First-principles data

## F4 K1 La1 [P4/mmm]
r2SCAN results
volume per atom: 17.0 Å³/atom